Crystal & System & Theory & Remark & Result \\
\hline
initially bare Al(111), after adsorbing 7.3 H per nm² & 0.83 nm² cell & r²SCAN+rVV10 & a rebuilt layer, which a real surface needn't reach; from a provisional projection & average ICOHP of the intact Al–Al back bonds before surface modification, for a lifted surface Al that binds 4 added H -2.22 eV; mean ICOHP of the surviving back bonds to aluminum after modification, for a lifted surface aluminum atom bonded to 4 of the added hydrogen atoms -0.76 eV \\
initially unpassivated NiAl(110) with nitrogen adsorbed to an areal density of 1.1 atoms/nm² & surface unit cell of 0.92 nm² & r²SCAN+rVV10 & from a provisional projection & mean ICOHP of the intact Ni–Al back bonds before modification, for surface Ni bonded to 1 N of the added atoms -1.56 eV; post-modification mean ICOHP of surviving back bonds to Al at surface Ni bonded to 1 added N -1.28 eV \\
α-Al$_{2}$O$_{3}$ (0001), hydroxylated to 15.3 bridging OH per nm², with 0.7 HCl adsorbed per nm² & surface unit cell of 1.37 nm² & r²SCAN+rVV10 & from a provisional projection & mean ICOHP of the intact O–Al back bonds before modification, for surface O bonded to 1 H of the added atoms -5.18 eV; post-modification mean ICOHP of surviving back bonds to Al at surface O bonded to 1 added H -3.79 eV \\
initially bare RuAl(110), after adsorbing 16.0 N per nm² & 1.00 nm² cell & r²SCAN+rVV10 & a rebuilt layer, which a real surface needn't reach; from a provisional projection; r2SCAN+rVV10's magnetism here may be an artefact & mean ICOHP of the intact Ru–Al back bonds before modification, for surface Ru bonded to 2 N of the added atoms -1.76 eV; post-modification mean ICOHP of surviving back bonds to Al at surface Ru bonded to 2 added N -1.34 eV \\